DFT-PBE gives rutile palladium dioxide a net spin moment of 0.00 μB/atom.